First-principles data

formula; space group; system; method; remark; ⁹¹Zr anisotropic hyperfine coupling constant b (A∥ = a + 2b) [MHz]
monoclinic ZrO2; P2_1/c; hydrogen–hydrogen defect pair (H_i–H_i), charge +1, spin 1/2, about C1 symmetry, nucleus: Zr with 7 O at 2.13 to 2.25 Å and 1 H at 2.39 Å, with the most spin; PBEsol on HSE06 geometries; "hardly checked against measurements for such a metal; this charge is never the stable one; the orbital term is left out, and may be large; the isotropic part lacks core polarization"; -8.26